H-decorated •Si≡Si_3 center in the near-interface region of a HfO₂/Si(001) stack, 0.7 Å deep in Si, interface 2, bottom Si(001)/HfO₂ interface | HSE06 (remark: one site in one model; shallow levels aren't counted; a lower structure may be missing) | charge state of lowest formation energy over the whole Si band gap 0.00 e
Rh thermal ALD on Rh(211) with CpRh(cod) as precursor and H₂O as co-reactant, doses: 10 Pa for 2 s then 100 Pa for 10 s, with 5 s purges, cod: 1,5-cyclooctadiene | a mean-field microkinetic model on optB88-vdW//rev-vdW-DF2 (worse than guessing on published processes) (remark: this model missed its lab check; every site acts as a step edge in the model; the precursor already loosens a ligand as it lands; the model has no sink for the precursor's carbon, so any that stays limits growth; self-limited growth) | net Rh GPC at 400 °C 1.6 atoms/nm²
organosilica glass (SiCOH) with Si:CH3 = 3:1 (model composition Si₃₀C₁₀O₅₅H₃₀), reaction Si-O + NH3 → Si-NH2 + H-O of one molecule with one Si-O bond, r(Si–O) = 1.63 Å, θ(Si–O–Si) = 151°, one bond selected for low E_product, attacked Si CN = 3 (O) + 1 (C), leaving O CN = 2 (Si) | r²SCAN on r²SCAN+rVV10 geometries (remark: barely checked against measurements; the glass is a bond-switching model; probably about 0.2 eV too low, to judge by coupled cluster on molecules) | TS energy (relative to the isolated molecule and bare glass) 1.34 eV | energy barrier relative to the most stable pre-reaction complex at the bond 1.38 eV
Al(CH₃)₃Br(ads) → Al(CH₃)₂Br(ads) + CH₃(ads) on Mo(321) | r²SCAN+rVV10//rev-vdW-DF2 (remark: this method puts whole depositions too far uphill) | reaction energy with each species adsorbed separately -1.72 eV
amorphous SiO2 with 4.1 OH per nm², reaction [C4H6O2]H* + RuO4 → [C4H6O2]ORuO2(OH)* at a full inhibitor layer of butanoic acid (bound by nPrCOOH + OH* → C4H7O2* + H2O; 3.4 per nm²), less one molecule per cell,, 1.45 nm² cell, gas at 10 Pa | transition-state theory on HSE06-D3(BJ)//r²SCAN+rVV10 (remark: not checked against measurements; its electronic state is in doubt; one patch of a glass that a learned potential made; the slab has a lower form; with estimated vibrations) | Arrhenius activation energy for reaction from the adsorbed state (250 °C) 0.98 eV | decadic logarithm of the rate coefficient in s⁻¹ for reaction out of the adsorbed state at 250 °C 2.8 | log10 of the backward rate constant (s⁻¹) at 250 °C -8.4 | log10 of the probability of reaction per gas-surface collision at 250 °C -8.8
amorphous InGaZnO₄ cooled from the melt at 270 K/ps, Zn atom (bonded to 4 O and 1 H; to 4 O without the defect; 1.79 Å from the defect) at interstitial H (charge -1; as H on metal; nearest metals Zn at 1.6 Å, Zn at 1.8 Å, In at 2.7 Å, Zn at 3.2 Å and Zn at 3.6 Å) | HSE06 on r²SCAN geometries (remark: such values missed their lab check; a learned potential made the glass; the structure isn't a minimum in HSE06; usually not the lowest form at this charge) | zinc-67 quadrupolar coupling C_Q 17.9 MHz
amorphous In-Ga-Zn oxide (In:Ga:Zn = 10:1:1), O atom (bonded to 3 In and 1 Zn; 2.56 Å from the defect) at an O vacancy holding one H (charge -1; as H on metal; the missing O was bonded to 3 In; nearest metals In at 2.1 Å, In at 2.1 Å, In at 3.1 Å, In at 3.6 Å and Ga at 3.7 Å) | r2SCAN (remark: not checked against measurements; a learned potential made the glass; it may ionize in a larger cell; metals trap two of the electrons, and in HSE06 such forms are almost never as stable as charge +1; includes a lasting rearrangement of the glass; without the cell's charged background, about 0.2 eV higher per unit of positive charge; with the core hole its sign may differ) | initial-state ΔBE(O 1s) vs. the O mean in the defect-free film 0.11 eV | initial-state oxygen 1s core-electron binding energy minus that of the same atom without the defect 0.05 eV
pristine NiAl (110) facet, surface Al atom (bonded to 6 Ni and 4 Al, and to Cl of the adsorbate; 0.1 Å above the adsorbate-free surface's top heavy atom; one of 3 alike) beside reacted GeCl4 (split into Cl3Ge (on Al and Ni) and Cl (on Al and Ni)), 1.08 nm⁻² coverage | r²SCAN+rVV10 (remark: other products may be lower) | d_min(Al–Ni) 2.45 Å | longest Al-Ni bond distance 2.57 Å | Al-Al bond length (min) 2.81 Å | max. Al-Al bond distance 2.99 Å | bond length between surface Al and adsorbate Cl 2.58 Å
aqueous cleavage of the Si-Cl bond of Si(OSiH3)(OH)2-Cl (a cluster model of SiO2 with leftover Cl) by water (helped by HF), 3 added explicit waters, c(etchant) = 1 mol/L, direct no-adduct path instead of the lowest path located | LC-ωPBE-D3(BJ)/SMD//B3LYP-D4 (remark: this method missed its lab check) | Δ‡G at 25 °C (greatest increase from the reactants or any preceding local minimum) 55.9 kJ mol⁻¹
uncovered amorphous HfO₂ surface, etch step *OH + *OH → *O + H2O(g) (H2O forming from OH and a neighbouring OH; once the site has reacted with 2 HBr), in-plane supercell area: 1.19 nm2 | r²SCAN+rVV10 (remark: not checked against measurements; one patch of a glass that a learned potential made; the initial surface may have a lower form) | activation energy 1.31 eV | E_TS − E_products(ads) 0.73 eV | overall energy barrier, desorption included (largest energy rise from any state to any later state) 1.77 eV
D0a NbNi₃, geometry optimized at the r²SCAN level, axis convention a < c < b | r2SCAN | ballistic-limit conductance per cross-sectional area, current crossing the (001) plane 0.362 ×10¹⁵ S/m² | ballistic-limit conductance per cross-sectional area, current crossing the (100) plane 0.616 ×10¹⁵ S/m² | ballistic-limit conductance per cross-sectional area, current crossing the (010) plane 0.666 ×10¹⁵ S/m² | ballistic-limit conductance per cross-sectional area, current crossing the (110) plane 0.609 ×10¹⁵ S/m² | ballistic-limit conductance per cross-sectional area, current crossing the (101) plane 0.541 ×10¹⁵ S/m² | ballistic-limit conductance per cross-sectional area, current crossing the (011) plane 0.538 ×10¹⁵ S/m²
wurtzite AlN with Lu on 33.3% of the cation sites, (0001) film at -3% biaxial strain, one quasi-random Al32Lu16N48 cell, uniform polarization reversal through the layered hexagonal structure | HSE06 on r²SCAN+rVV10 geometries (remark: not checked against measurements) | ferroelectric switching barrier 532.1 meV per formula unit